Calculated properties

At the r2SCAN with semicore states level, an O atom (bonded to 1 In and 3 Zn at 1.91 to 2.16 Å) in amorphous InGaZnO4 (cooled at 3 K/ps) (defect-free, quenched sample 4) (remark: such values missed their lab check; a learned potential made the glass) shows a ¹⁷O QCC (C_Q) of 1.77 MHz.
According to LAK on r2SCAN geometries, an O atom (bonded to 2 In and 1 Ga; 2.76 Å from the defect) at an O vacancy holding two H (charge +2; as one H on metal and a hydroxyl; the missing O was bonded to 2 Ga and 1 Zn; nearest metals Ga at 1.8 Å, Ga at 1.9 Å, Zn at 2.1 Å, Ga at 2.5 Å and Ga at 3.7 Å) in a-InGaZnO (In:Ga:Zn = 2:1:1) (remark: such values missed their lab check; a learned potential made the glass) has a ¹⁷O QCC (C_Q) of 5.24 MHz.
At the LAK on r2SCAN geometries level, an O atom (bonded to 3 In and 1 Zn; 2.93 Å from the defect) at an O vacancy holding one H (charge +1; as H on metal; the missing O was bonded to 2 In and 1 Ga; nearest metals Ga at 1.6 Å, In at 2.2 Å, In at 2.6 Å, In at 3.2 Å and In at 3.6 Å) in a-InGaZnO (In:Ga:Zn = 3:1:1) (remark: such values missed their lab check; a learned potential made the glass; the sign means little, as η is near 1) shows a ¹⁷O QCC (C_Q) of -2.16 MHz.
According to LAK on r2SCAN geometries, an O atom (bonded to 3 Ga; 2.23 Å from the defect) at an O vacancy (charge +2; the missing O was bonded to 3 Ga; nearest metals Ga at 2.2 Å, Ga at 2.3 Å, Ga at 2.7 Å, Ga at 3.3 Å and Ga at 3.8 Å) in glassy Ga2O3 (remark: such values missed their lab check; a learned potential made the glass) has a ¹⁷O QCC (C_Q) of 6.62 MHz.